| Crystal | Space group | System | Theory | Remark | Log10 of N's tracer diffusion coefficient (or its upper limit) at 2000 K with 2% of its sites empty, in dynamics under a universal potential [cm²/s] |
|---|---|---|---|---|---|
| Hf3N | R-3c | element: N, temperature: 2000, vacancies: 2 | PET-MAD, by classical dynamics | an upper limit | -7.85 |